Computed values

* GaSiAsS in #160: HSE06+D3 formation energy from the elements -0.41 eV per atom
* ordered Hf1.5Zr0.5O3 (101) surface in #35: DFT-LDA surface formation energy 2.02 J/m²
* Bi4Cu4O4S5 in #139: r2SCAN+rVV10 magnetization M 0.00 μB/atom
* Li2SrB13 in #65: r2SCAN meta-GGA magnetization M 0.00 μB/atom
* Sc4Pt7Si2 in #55: r2SCAN meta-GGA mean atomic volume 16.2 A^3/atom
* potassium metavanadate in #60: r2SCAN meta-GGA Wulff-averaged surface energy 0.28 J/m², largest {hkl} Wulff area fraction 68 %, Wulff shape flatness 1.12, crystal elongation from the Wulff construction 2.28, formation energy of a 5 nm nanoparticle -2.488 eV per atom
* Co2VIn in Fm-3m: r2SCAN meta-GGA shear modulus G 82 GPa, elastic modulus (E) 211 GPa
* Tl3YO6 in #206: r2SCAN meta-GGA density 8.82 g/cc, formation energy ΔE_cp relative to the most competing phases 32 meV/atom, atomization energy per atom 4.26 eV per atom
* Hf3Si in #86: r2SCAN meta-GGA bulk modulus B 134 GPa
* Cs3Li2MgPSeS in #11: HSE06 hybrid DFT theoretical E_g (direct) 2.49 eV, theoretical electronic band gap E_g with SOC included 2.45 eV
* Mg8Cd7PbSn16P32 in #81: HSEsol theoretical electronic band gap E_g with SOC included 0.70 eV, density 4.25 g/cc, formation energy ΔE_cp relative to the most competing phases 31 meV/atom
* GdBi11Ge12Te36 in #5: r2SCAN+rVV10 formation energy from the elements -0.23 eV per atom
* W3Mo22S47 (0001) surface in #157: r2SCAN+rVV10 surface formation energy 0.20 J/m²
* K3ZnH5 in #140: an optimally tuned hybrid (PBE-based, with a spin-orbit correction) theoretical lowest direct band gap minus fundamental band gap from the optimally tuned hybrid 0.04 eV
* La3Mg4Cd4Hf2Ta3O24 in #1: HSEsol formation energy from the elements -2.85 eV per atom
* boron monoselenide in #166: vdW-DF-cx mean atomic volume 16.1 A^3/atom
* PdSn4Te4 in #215: r2SCAN+rVV10 bulk modulus B 35 GPa
* LaBi7Se12 in #11, face: (2 0 -1): a learned potential, on slabs that it relaxed and DFT didn't Wulff-averaged surface energy from slabs optimized by a machine learning interatomic potential without DFT relaxation 0.41 J/m², relative area of the predominant {hkl} family on the equilibrium crystal shape (ECS), from MLIP-optimized slabs without DFT reoptimization 38 %, flatness of the equilibrium crystal shape from slabs relaxed with a machine-learning potential rather than DFT 1.5, elongation of the Wulff construction from slabs optimized with a machine learning interatomic potential but not with DFT 1.17, Wulff shape sphericity (MLIP-relaxed slabs, no DFT relaxation) 0.88, {20−1} Wulff area fraction, from slabs optimized with a machine-learned interatomic potential rather than DFT 0.00 %
* Ta4MoC5 in #194: r2SCAN meta-GGA theoretical energy band gap 0.00 eV
* BaRh8Ga6Bi2 in #123: r2SCAN meta-GGA shear modulus G 49 GPa, elastic modulus (E) 128 GPa
* Y2Co3NiGe4 in P-4m2, (001) surface, slab: large: RPBE E_ads(H) from RPBE -0.12 eV, E_ads(N) from RPBE -0.23 eV, difference in energy of adsorption (H minus N) at the GGA-RPBE level 0.10 eV
* In8Ga8Al16O47Te (100) surface in #1: r2SCAN meta-GGA surface formation energy 0.54 J/m²
* Sr5PtBi3 in #193, compare: mixture: DFT-LDA theoretical LDA band gap 0.00 eV
* Cu12Sb3AsS16 (011) surface in #38: r2SCAN meta-GGA surface formation energy 0.33 J/m²